Simulation summary

1. Ga₇As₄Sb₃ (space group R3m, no. 160), under 2 GPa pressure: HISS calculated Eg 0.69 eV
2. 1T-palladium diselenide: DFT-r2SCAN calculated Eg 0.00 eV; vs experiment: PdSe2 (distorted pyrite-type orthorhombic, Pbca): band gap = 0.4 eV
3. In₂Ga₂SeS₂Te (space group Cm, no. 8): HSE06+D3(BJ) electron band mass 0.17 m₀
4. Ti₃Mo₂Ni (space group P4/mmm, no. 123): DFT-PBEsol ΔEf -0.21 eV/atom
5. hexagonal tungsten monocarbide, +1.6% [0001] uniaxial strain: WC calculated Eg 0.00 eV; vs experiment: unstrained WC (P-6m2): band gap = 0 eV (a metal, no gap)
6. HfPb (space group Cmcm, no. 63): HISS atomic volume 24.0 Å³/atom
7. Pb₂CdSnSe₄ (space group P2/m, no. 10): optPBE-vdW atomic volume 28.3 Å³/atom
8. Sn2PbSi (space group C2): DFT-r2SCAN minimum optical phonon frequency ω_min at the Γ point (imaginary modes negative) 32.23 cm⁻¹
9. LiNaGa2S4 (space group I-4): optB86b-vdW electron band mass 0.33 m₀
10. Mg₄TaVAs₆ (space group Cm, no. 8): DFT (LDA) (remark: doubtful: the gap is so narrow that the bands may be inverted) electron band mass 0.78 m₀
11. TaSiGe (space group P3₂12, no. 153): DFT-PBEsol ΔEf -0.43 eV/atom
12. MgBeGe2As4 (space group I-4), on the lattice of MgBeSi2As4: DFT-HSE06 calculated direct band gap 1.673 eV
13. BeHg₆Te₇ (space group R3m, no. 160): PET-OMAD-S (machine-learned potential) (remark: without LO-TO splitting) highest optical phonon frequency at Γ 465 cm⁻¹
14. Zn2TeSe (space group Cm): DFT-HSE06 calculated Eg 1.93 eV; vs experiment: ZnSe0.5Te0.5 (alloy, F-43m): band gap = 2.3 eV
15. Zr₅Hg (space group P4/mmm, no. 123): DFT (LDA) minimum optical phonon frequency ω_min at the Γ point (imaginary modes negative) 51.93 cm⁻¹
16. Hf₂Rh₂AsP (space group P4̄m2, no. 115): optB88-vdW minimum optical phonon frequency ω_min at the Γ point (imaginary modes negative) 113.5 cm⁻¹